harmonic transition-state theory on rev-vdW-DF2 predicts that the surface reaction BH3_ads → BH2_ads + H_ads on Ir(111) with 7.8 × 10¹⁴ cm⁻² of preadsorbed Cl (A = 1.03 nm²) (remark: this method missed its lab check on clean surfaces' barriers; the layer rearranges into a higher form than its reference, and a lower one may exist; an adsorbed state may be short-lived; the search may have missed a lower arrangement of the layer; the saddle is mainly another motion than the bond's breaking; further bonds break past the saddle) has a log10 of the backward rate constant in s⁻¹ (300 °C, per site at unit coverages) of 13.1.

harmonic transition-state theory on RPBE//rev-vdW-DF2 gives the dissociation of adsorbed NH3 into adsorbed NH2 and H on (CH3)3CN-precovered Mo(321) (3.0 (CH3)3CN per nm²) (A = 1.67 nm²) (remark: the layer has a lower arrangement that the search missed; counts from the reactant's rearranged layer; the top may be too high, as its layer is in a higher form than the reactant's; the search may have missed a lower arrangement of the layer) a log10 of the backward rate constant in s⁻¹ (300 °C, per site at unit coverages) of -8.7.

harmonic transition-state theory on optB88-vdW//rev-vdW-DF2 predicts that the reaction Al(CH3)3Cl* + NiCl* → Al(CH3)2Cl* + Ni(CH3)Cl* on Al-terminated NiAl(100) (remark: the same calculation in rev-vdW-DF2 missed its lab check on barriers; the saddle has no imaginary mode on a rigid slab; close to its periodic image, so may depend on the cell's size) has a log10 of the backward rate constant in s⁻¹ (300 °C, per site at unit coverages) of 1.1.

harmonic transition-state theory on RPBE//rev-vdW-DF2 gives CCHCHCC(ads) → CHCHC(ads) + C2(ads) on mixed-terminated (Si/Ti) Ti5Si3(0001) (remark: the program warned about an electronic state; an adsorbed atom has sunk below the surface) a log10 of the backward rate constant in s⁻¹ (300 °C, per site at unit coverages) of -12.8.

harmonic transition-state theory on optB88-vdW//rev-vdW-DF2 predicts that the surface reaction Si3H8* → SiH3SiH2SiH2* + H* on silicon-terminated TaSi2(10-12) precovered with 3.9 N(CH3)2/nm² (A = 1.53 nm²) (remark: the same calculation in rev-vdW-DF2 missed its lab check on clean surfaces' barriers; the surface itself rearranges; the layer rearranges into a higher form than its reference, and a lower one may exist; an adsorbed state may be short-lived) has a log10 of the backward rate constant in s⁻¹ (300 °C, per site at unit coverages) of 5.3.

harmonic transition-state theory on optB88-vdW//rev-vdW-DF2 gives the reaction Sc(cyclo[C(CH2)CHCHCHCH])(MeCp)2* → Sc(MeCp)2* + cyclo[C(CH2)CHCHCHCH]* on Sc/Si-terminated ScSi(010) (axes c < a < b) (remark: the same calculation in rev-vdW-DF2 missed its lab check on barriers) a log10 of the backward rate constant in s⁻¹ (300 °C, per site at unit coverages) of 6.0.

harmonic transition-state theory on r2SCAN+rVV10//rev-vdW-DF2 gives the reaction Rh(CH2CHCHCH2)(Cp)* → Rh(Cp)* + CH2CHCHCH2* on Rh(100) (remark: the same calculation in rev-vdW-DF2 missed its lab check on barriers; it probably has a faster way to split) a log10 of the backward rate constant in s⁻¹ (300 °C, per site at unit coverages) of 4.0 and a log10 of the reaction probability per collision from the gas (300 °C) of 0.0.

harmonic transition-state theory on r2SCAN+rVV10//rev-vdW-DF2 predicts that the surface reaction W(C6H6)* + O* → W* + cyclo[CH(O)CHCHCHCHCH]* at the W(110) facet (remark: the same calculation in rev-vdW-DF2 missed its lab check on barriers; the barrier may be far too high, as the path may not begin at the reactant's lowest pose; only an estimate, as no saddle converged) has a log10 of the backward rate constant in s⁻¹ (300 °C, per site at unit coverages) of 6.8.

harmonic transition-state theory on RPBE//rev-vdW-DF2 predicts that the cleavage of Si(CH3)3(N(C(CH3)(NCH3))(CH3))* into N,N'-dimethylacetamidinate (Me-amd*) and Si(CH3)3* on Co(0001) (Me-amd: N,N'-dimethylacetamidinate) has a log10 of the backward rate constant in s⁻¹ (300 °C, per site at unit coverages) of -8.5 and a log10 of the reaction probability per collision from the gas (300 °C) of -29.0.

harmonic transition-state theory on optB88-vdW//rev-vdW-DF2 predicts that the reaction Si2H6* + Br* → SiH3SiH2* + HBr* on Si-terminated Mo3Si(110) precovered with 7.4 Br per nm² (1.35 nm² cell) (remark: the same calculation in rev-vdW-DF2 missed its lab check on clean surfaces' barriers; the layer rearranges into a higher form than its reference, and a lower one may exist; an adsorbed state may be short-lived; the barrier may be too low, as DFT didn't follow the whole path) has a log10 of the backward rate constant in s⁻¹ (300 °C, per site at unit coverages) of 2.9.

harmonic transition-state theory on optB88-vdW//rev-vdW-DF2 predicts that Si3H8* splitting into SiH3SiH2* and SiH3* on the (111) facet of C54-TiSi2, Si-terminated, with 3.7 N(CH3)2 per nm² preadsorbed (A = 1.36 nm²) (remark: the same calculation in rev-vdW-DF2 missed its lab check on clean surfaces' barriers; the layer rearranges into a higher form than its reference, and a lower one may exist; a lower path, on which other bonds change too, may exist) has a log10 of the backward rate constant in s⁻¹ (300 °C, per site at unit coverages) of 1.1.

harmonic transition-state theory on RPBE//rev-vdW-DF2 predicts that the reaction Ti(CH3CH(CH3)O)4* → Ti(CH3CH(CH3)O)3* + CH3CH(CH3)O* on N/Ti-terminated TiN(100) has a log10 of the backward rate constant in s⁻¹ (300 °C, per site at unit coverages) of 0.9.

harmonic transition-state theory on RPBE//rev-vdW-DF2 gives the dissociation of adsorbed SiF3N(CH3)2 into adsorbed N(CH3)2 and SiF3 on Si-terminated ZrSi2(021) (lattice parameters c < a < b) (remark: DFT didn't follow the whole path) a log10 of the backward rate constant in s⁻¹ (300 °C, per site at unit coverages) of -2.9 and a log10 of the reaction probability per collision from the gas (300 °C) of -17.0.

harmonic transition-state theory on optB88-vdW//rev-vdW-DF2 gives the reaction SiHCl3* → SiHCl2* + Cl* on Ru/Si-terminated CsCl-type RuSi(110) precovered with 16.5 Ru per nm² (0.97 nm² cell) (remark: the same calculation in rev-vdW-DF2 missed its lab check on clean surfaces' barriers; the surface itself rearranges; the program warned about an electronic state; an adsorbed state may be short-lived; the saddle is mainly another motion than the bond's breaking; further bonds break past the saddle) a log10 of the backward rate constant in s⁻¹ (300 °C, per site at unit coverages) of -9.7.

harmonic transition-state theory on rev-vdW-DF2 gives the reaction Si2H6* → 2 SiH3* on Si-terminated tetragonal MoSi2(112) precovered with 19.4 Mo per nm² (1.24 nm² cell) (remark: this method missed its lab check on clean surfaces' barriers; the surface itself rearranges; an adsorbed state may be short-lived; the layer rearranges into a lower form than its reference; the path may rise further; only an estimate, as no saddle converged; further bonds break past the saddle) a log10 of the backward rate constant in s⁻¹ (300 °C, per site at unit coverages) of -6.3.

harmonic transition-state theory on r2SCAN+rVV10//rev-vdW-DF2 gives the reaction Ru(EtCp)(dmpd)* → Ru(cyclo[C(CH2CH3)CCHCHCH])(dmpd)* + H* on Ru(10-15) (dmpd: 2,4-dimethylpentadienyl) (remark: the same calculation in rev-vdW-DF2 missed its lab check on barriers; an adsorbate's ring lies on the surface, and has nearly left its metal; the barrier may be far too high, as the path may not begin at the reactant's lowest pose; no saddle, as the path falls straight to the products) a log10 of the backward rate constant in s⁻¹ (300 °C, per site at unit coverages) of -5.7.

harmonic transition-state theory on RPBE//rev-vdW-DF2 predicts that the reaction Al(Me-amd)Cl2* → AlCl2* + Me-amd* on Al/Cu-terminated θ-CuAl2(101) (Me-amd: N,N'-dimethylacetamidinate) (remark: a lower minimum than the products' lies just after the saddle) has a log10 of the backward rate constant in s⁻¹ (300 °C, per site at unit coverages) of 11.8.

harmonic transition-state theory on rev-vdW-DF2 gives the reaction cyclo[CH(SiI2)CHCHCHCH]* → cyclo[CH(SiI)CHCHCHCH]* + I* on Co/Si-terminated CoSi2(110) (remark: this method missed its lab check on barriers; no saddle, as the path falls straight to the products) a log10 of the backward rate constant in s⁻¹ (300 °C, per site at unit coverages) of 11.5.

harmonic transition-state theory on r2SCAN+rVV10//rev-vdW-DF2 predicts that the elementary reaction CH3C(CH3)CH3* → CH3C(CH2)CH3* + H* on Si-terminated WSi2(112) (tetragonal phase) at a preadsorbed Si coverage of 14.5 nm⁻² (A = 1.24 nm²) (remark: the same calculation in rev-vdW-DF2 missed its lab check on clean surfaces' barriers; the surface itself rearranges; an adsorbed state may be short-lived; the layer rearranges into a lower form than its reference; the search may have missed a lower arrangement of the layer) has a log10 of the backward rate constant in s⁻¹ (300 °C, per site at unit coverages) of -7.2.

harmonic transition-state theory on RPBE//rev-vdW-DF2 predicts that the reaction Al(CH3)3* → Al(CH3)2* + CH3* on Al/Ir-terminated IrAl(110) precovered with 7.8 CH3 per nm² (1.02 nm² cell) (remark: an adsorbed state may be short-lived; the surface itself rearranges; the layer rearranges into a higher form than its reference, and a lower one may exist; getting through the layer probably has a higher barrier; no saddle was found on the path) has a log10 of the backward rate constant in s⁻¹ (300 °C, per site at unit coverages) of 8.5.

harmonic transition-state theory on RPBE//rev-vdW-DF2 predicts that SiH3CH3* → CH3* + SiH3* on the Co/Si-terminated CoSi(100) surface with 20.5 preadsorbed Co atoms/nm² (A = 1.17 nm²) (remark: an adsorbed state may be short-lived; the path may rise further; only an estimate, as no saddle converged; further bonds break past the saddle) has a log10 of the backward rate constant in s⁻¹ (300 °C, per site at unit coverages) of 7.0.

harmonic transition-state theory on rev-vdW-DF2 gives the reaction RhCp(CO)2* → Rh(cyclo[CCHCHCHCH])(CO)2* + H* on Al/Rh-terminated RhAl(110) (remark: this method missed its lab check on barriers; an adsorbate's ring lies on the surface, and has nearly left its metal) a log10 of the backward rate constant in s⁻¹ (300 °C, per site at unit coverages) of 4.9.

harmonic transition-state theory on r2SCAN+rVV10//rev-vdW-DF2 predicts that the surface reaction COH_ads → OH_ads + C_ads at the Al/Co-terminated (110) surface of CoAl (remark: the same calculation in rev-vdW-DF2 missed its lab check on barriers; the slab's lower magnetic state isn't used) has a log10 of the backward rate constant in s⁻¹ (300 °C, per site at unit coverages) of -2.0.

harmonic transition-state theory on optB88-vdW//rev-vdW-DF2 predicts that the surface step H2O* + F* → HF* + OH* on the Al/Cu-terminated (001) surface of η2-CuAl, indexed with b < c < a (remark: the same calculation in rev-vdW-DF2 missed its lab check on barriers) has a log10 of the backward rate constant in s⁻¹ (300 °C, per site at unit coverages) of 11.7.

harmonic transition-state theory on RPBE//rev-vdW-DF2 predicts that the reaction SiH2Cl2* → SiHCl2* + H* on Si-terminated NbSi2(10-12) precovered with 7.8 CH3 per nm² (1.53 nm² cell) (remark: the surface itself rearranges; the layer rearranges into a higher form than its reference, and a lower one may exist; may include a further rebuilding of the surface; the barrier may be far too high, as the top wasn't joined to the reactant; no saddle, as the path falls straight to the products) has a log10 of the backward rate constant in s⁻¹ (300 °C, per site at unit coverages) of -2.0.

harmonic transition-state theory on rev-vdW-DF2 gives Ta(CH3O)4(NH2)* → Ta(CH3OH)(CH3O)3(NH)* on the N-terminated ε-TaN(10-11) surface (remark: this method missed its lab check on barriers) a log10 of the backward rate constant in s⁻¹ (300 °C) of 6.6.

harmonic transition-state theory on rev-vdW-DF2 predicts that SiH2Cl2* → SiH2Cl* + Cl* on Si-terminated PtSi(011) (b < a < c) with 15.8 Si nm⁻² preadsorbed (A = 1.58 nm²) (remark: this method missed its lab check on clean surfaces' barriers; the surface itself rearranges; the layer rearranges into a lower form than its reference; the search may have missed a lower arrangement of the layer) has a log10 of the backward rate constant in s⁻¹ (300 °C, per site at unit coverages) of -3.3.

harmonic transition-state theory on r2SCAN+rVV10//rev-vdW-DF2 predicts that MoOCl3(ads) → MoOCl2(ads) + Cl(ads) on Si-terminated Mo5Si3(110) (remark: the same calculation in rev-vdW-DF2 missed its lab check on barriers; the barrier may be too low, as DFT didn't follow the whole path) has a log10 of the backward rate constant in s⁻¹ (300 °C, per site at unit coverages) of 4.4 and a log10 of the reaction probability per collision from the gas (300 °C) of 0.0.

harmonic transition-state theory on r2SCAN+rVV10//rev-vdW-DF2 predicts that the reaction Ru(cyclo[CCHCHCHCH])(Cp)* → Ru(Cp)* + cyclo[CCHCHCHCH]* on Al/Ru-terminated RuAl(110) (remark: the same calculation in rev-vdW-DF2 missed its lab check on barriers; the barrier may be too low, as DFT didn't follow the whole path; the slab's lower magnetic state isn't used) has a log10 of the backward rate constant in s⁻¹ (300 °C, per site at unit coverages) of 6.8.

harmonic transition-state theory on r2SCAN+rVV10//rev-vdW-DF2 gives the surface reaction Al(CH3)F2_ads → AlF2_ads + CH3_ads over Pt(111) (remark: the same calculation in rev-vdW-DF2 missed its lab check on barriers) a log10 of the backward rate constant in s⁻¹ (300 °C, per site at unit coverages) of 8.3 and a log10 of the reaction probability per collision from the gas (300 °C) of 0.0.

harmonic transition-state theory on rev-vdW-DF2 predicts that the reaction Hf(NH2)Cp2Cl2* → HfCp2Cl2* + NH2* on Hf/N-terminated HfN(100) (remark: this method missed its lab check on barriers) has a log10 of the backward rate constant in s⁻¹ (300 °C, per site at unit coverages) of 7.9.

harmonic transition-state theory on optB88-vdW//rev-vdW-DF2 predicts that the reaction SiCl* → Cl* + Si* on Ni-terminated δ-Ni2Si(100) (axes b < a < c) precovered with 15.3 Si per nm² (1.05 nm² cell) (remark: the same calculation in rev-vdW-DF2 missed its lab check on clean surfaces' barriers; the barrier may be too high, as the path starts above the reactants' lowest state) has a log10 of the backward rate constant in s⁻¹ (300 °C, per site at unit coverages) of 5.0.